- Ir2Cu3Al5 (C2/m), neutral Al-on-Ir antisite, 30-atom cell, from the pure elements: r2SCAN meta-GGA defect formation energy 1.65 eV
- Pt$_{2}$Au$_{13}$ (P$\bar{1}$, No. 2), neutral missing Pt atom, 30-atom cell, Au-rich: r2SCAN meta-GGA defect formation energy 0.49 eV
- Sc$_{2}$S (P6$_{3}$mc, No. 186), neutral interstitial N atom, 24-atom cell, Sc-rich: HSE06 hybrid DFT (remark: doubtful: it includes the strain energy of another functional's geometry) defect formation energy -3.89 eV
- GaAl$_{6}$P$_{3}$As$_{4}$ (P$\bar{1}$, No. 2), neutral missing As atom (next to 4 Al and 2 Ga), 28-atom cell, from the pure elements: PET-MAD-S 1.6 (machine-learned potential) defect formation energy 0.31 eV
- Cu$_{2}$FeSiSe$_{4}$ (Fmm2, No. 42), neutral missing Se atom (site 1 of 2), 32-atom cell, from the pure elements: HSE06 hybrid DFT (remark: doubtful: it includes the strain energy of another functional's geometry) defect formation energy 2.60 eV
- PbBi$_{2}$S$_{4}$ (R$\bar{3}$m, No. 166), neutral missing Bi atom, 28-atom cell, from the pure elements: optB88-vdW (remark: doubtful: it includes the strain energy of another functional's geometry) defect formation energy 3.95 eV
- Pt3Pd4Au (C2/m), neutral Pd vacancy (next to 3 Au, 4 Pd and 5 Pt), 32-atom cell, from the pure elements: r2SCAN+SOC (remark: doubtful: it includes the strain energy of another functional's geometry) defect formation energy 1.07 eV
- GaAsS3Se (P1), neutral Ga vacancy, 36-atom cell, from the pure elements: AM05 (remark: doubtful: it includes the strain energy of another functional's geometry) defect formation energy 2.93 eV
- SrMg$_{2}$ScAu$_{4}$ (R$\bar{3}$m, No. 166), neutral missing Sr atom, 32-atom cell, from the pure elements: mBEEF (remark: doubtful: it includes the strain energy of another functional's geometry) defect formation energy 3.34 eV
- TlCuSe (P4/nmm, No. 129), neutral Se-on-Tl antisite, 24-atom cell, from the pure elements: MACE-MPA-0 (machine-learned potential) (remark: doubtful: it includes the strain energy of another functional's geometry) defect formation energy 0.51 eV
- Sr$_{3}$Ca$_{4}$Zn (P4/mmm, No. 123), neutral Ca-on-Sr antisite (site 1 of 2), 32-atom cell, from the pure elements: DFT-LDA (remark: doubtful: it includes the strain energy of another functional's geometry) defect formation energy 0.15 eV
- PtPbAsO$_{6}$ (P312, No. 149), neutral Pt interstitial, 27-atom cell, from the pure elements: r2SCAN meta-GGA defect formation energy 2.29 eV
- NbMo$_{15}$ (Pm$\bar{3}$m, No. 221), neutral Nb-on-Mo antisite (site 2 of 4), 32-atom cell, Mo-rich: DFT (PBEsol) defect formation energy 0.04 eV
- GaAlPAs (Pmm2), neutral Ga-on-As antisite, 32-atom cell, from the pure elements: PET-OMat-S (machine-learned potential) defect formation energy 2.53 eV
- ordered Ga$_{1.25}$Al$_{0.75}$NP (R3m, No. 160), neutral interstitial O atom, 48-atom cell, from the pure elements: DFT (PBEsol) defect formation energy -2.27 eV
- Mg$_{3}$MoN$_{4}$ (C2/m, No. 12), neutral missing Mg atom (site 2 of 2), 48-atom cell, from the pure elements: PET-OMat-S (machine-learned potential) defect formation energy 5.08 eV
- LiAcSbH (P3m1), neutral Sb vacancy, 32-atom cell, from the pure elements: MACE-MPA-0 (machine-learned potential) defect formation energy 3.47 eV
- PtAgCu6 (P4/mmm), neutral Ag vacancy, 32-atom cell, from the pure elements: MS0 (remark: doubtful: it includes the strain energy of another functional's geometry) defect formation energy 1.59 eV
- Ca$_{2}$MgSbBi (Cmc2$_{1}$, No. 36), neutral missing Sb atom, 30-atom cell, from the pure elements: PET-MAD-S 1.6+D3(BJ) (machine-learned potential) defect formation energy 3.79 eV
- MgCdZn6O8 (P3m1), neutral O vacancy (site 3 of 4), 32-atom cell, from the pure elements: MACE-MPA-0 (machine-learned potential) defect formation energy 4.91 eV
- Mg4GaSn3 (P4/mmm), neutral Ga-on-Mg antisite (13-fold site), 32-atom cell, from the pure elements: r2SCAN meta-GGA defect formation energy 0.56 eV
- MgZr3Ni8 (Cm), neutral Zr vacancy (next to 3 Mg, 12 Ni and 1 Zr), 36-atom cell, from the pure elements: r2SCAN meta-GGA defect formation energy 1.87 eV
- Mg3Pt12Ge (P4/mmm), neutral Pt-on-Mg antisite (site 1 of 2), 32-atom cell, from the pure elements: PET-MAD-S 1.6 (machine-learned potential) defect formation energy 2.37 eV
- Mg$_{3}$ScPt$_{12}$ (P4/mmm, No. 123), neutral Sc-on-Mg antisite (site 2 of 2), 32-atom cell, from the pure elements: HSE06 hybrid DFT (remark: doubtful: it includes the strain energy of another functional's geometry) defect formation energy -2.12 eV